Simulation summary

Crystal & Symmetry & Case & Theory & Remark & Result \\
\hline
Sc3MgC4 & Immm & - & r2SCAN & - & magnetic moment 0.0 μB/atom \\
KAlTe$_2$ & No. 140 & - & r2SCAN+rVV10 & - & magnetic moment 0.0 μB/atom \\
MgHgO2 & R-3m & (01-12) surface & r2SCAN & - & surface energy 0.5 J/m2 \\
rubidium indium molybdate (RbInMo$_2$O$_8$) & No. 164 & - & G0W0 from r2SCAN & - & calculated excess of the least direct gap over the band gap by G0W0, before the exciton 0.01 eV \\
Th2Zn17-type Sm$_2$Fe$_{15}$Al$_2$ & - & - & r2SCAN & - & shear modulus 63 GPa; Young's modulus 162 GPa \\
Mn$_3$SiC & No. 166 & - & r2SCAN & - & formation energy -0.1 eV/atom \\
Hf$_3$InN & No. 63 & - & r2SCAN & - & density 12.47 g/cm³; energy above competing phases -32 meV/atom; cohesive energy 6.22 eV/atom; states at Fermi level 0.41 per eV per atom \\
Fe$_4$Ni$_5$Zn & No. 47 & (110) facet & r2SCAN & - & surface energy 2.1 J/m2 \\
Sr$_2$(CN$_2$)Cl$_2$ & No. 12 & - & r2SCAN+rVV10 & - & density 3.26 g/cm³; energy above competing phases -38 meV/atom; cohesive energy 5.28 eV/atom \\
Na$_6$Be$_8$O$_{11}$ & No. 2 & (10$\bar{1}$) facet & r2SCAN & - & ionization potential 3.1 eV \\
Ti$_5$Te$_8$ & No. 12 & - & r2SCAN & - & calculated band gap 0.0 eV \\
Al$_4$TiO$_8$ & No. 12 & - & AFQMC on cohesion (against r2SCAN) & - & correction by AFQMC to the cohesive energy -0.05 eV per atom \\
Zn$_2$InPN$_4$ & No. 31 & - & r2SCAN+rVV10 & - & shear modulus 88 GPa; Young's modulus 228 GPa \\
KNa2FeO3 & Pnma & - & r2SCAN & - & density 3.07 g/cm³; energy above competing phases -11 meV/atom; cohesive energy 3.99 eV/atom \\
Mn$_2$FeTaO$_6$ & No. 146 & - & r2SCAN+U & - & shear modulus 64 GPa; Young's modulus 171 GPa \\
Ti$_2$VPt$_5$ & No. 72 & u: 5.9, double counting: fixed, bands: r2scan, kelvin: 600 & r2SCAN+DMFT at 600 K with U = 5.9 eV and a fixed double counting & - & magnetic ions' share of the states at the poorer edge of the gap by DMFT, taken as 0 if there is no gap or a wide band sets it 0.00 % \\
Sc5SbSe4 & Immm & - & r2SCAN+rVV10 & - & volume 21 Å³/atom \\
rubidium calcium fluoride (RbCaF$_3$) & No. 221 & - & r2SCAN & - & magnetic moment 0.0 μB/atom \\
Mg3WN4 & Pmn21 & - & r2SCAN & - & bulk modulus 130 GPa \\
ZrIrZn & Cmcm & - & r2SCAN & - & formation energy -0.8 eV/atom \\
MnGa$_2$ & No. 123 & - & r2SCAN+DMFT at 600 K with a fixed double counting, paramagnetic & - & paramagnet's gap by DMFT 0.0 eV \\
Ga4SbAs3 & P-43m & (111) surface & r2SCAN & may be polar & surface energy 0.9 J/m2 \\
CuAl$_3$P$_2$Se$_2$ & No. 115 & - & r2SCAN+rVV10 & - & magnetic moment 0.0 μB/atom \\
TbCrSe$_3$ & No. 62 & - & r2SCAN+rVV10 & - & formation energy -1.5 eV/atom \\
Rb2B2Se7 & C2/c & - & r2SCAN & - & magnetic moment 0.0 μB/atom \\
YRh$_2$Si$_2$ & No. 139 & - & r2SCAN & - & density 7.17 g/cm³; energy above competing phases -101 meV/atom; cohesive energy 6.06 eV/atom; states at Fermi level 0.44 per eV per atom \\
Hf$_3$AlN & No. 63 & - & r2SCAN & - & formation energy -1.1 eV/atom \\
CrCl$_2$F & No. 12 & - & r2SCAN+rVV10 & the magnetic order is undecided & magnetic moment 0.8 μB/atom \\
pyrite-type MgSe$_2$ & - & - & r2SCAN+rVV10 & - & formation energy -1.0 eV/atom \\
MgAl$_2$SnN$_4$ & No. 121 & - & G0W0 with spin-orbit coupling & - & calculated band gap 3.8 eV \\
AcPt$_4$Hg & No. 216 & (211) facet & r2SCAN & - & surface energy 1.4 J/m2 \\
Ta$_5$Ru$_6$Cu & No. 71 & - & PBEsol+DMFT at 600 K with a fixed double counting & - & magnetic ions' share of the states at the poorer edge of the gap by DMFT, taken as 0 if there is no gap or a wide band sets it 0.00 % \\